Q: What does hybrid DFT (HSE06) give for ordered Mg0.5Zn0.5WO4 [P2]?
A: The mean atomic volume is 11.0 Å³/atom.

Q: What does MACE-MPA-0 (machine-learned potential) give for CaPdAlSi2 [I-4m2]?
A: The C44 is 39.31 GPa, the isotropic Poisson ratio (VRH) is 0.306, the longitudinal sound speed in the polycrystalline material is 5.984 km s⁻¹, the polycrystalline transverse sound velocity is 3.164 km s⁻¹ and the Debye temperature from elastic constants is 404.9 K.